Calculated properties

Calculations on the reaction Si-H + CH3OH → Si-OCH3 + H2 of one molecule with one Si-H bond in amorphous hydrogenated silicon with 10 at.% hydrogen content (simulated as H12Si108) (at one 1.5 Å bond picked for a low transition state, with the attacked Si bonded to H at 1.50, Si at 2.35, Si at 2.45 and Si at 2.49 Å, and the leaving H to 1 Si, before the molecule comes) with r2SCAN+rVV10 (remark: a learned potential made the glass) yield a partial charge of the attacked silicon from Bader analysis of 0.58 e and a net atomic charge of the leaving H from Bader analysis of -0.63 e.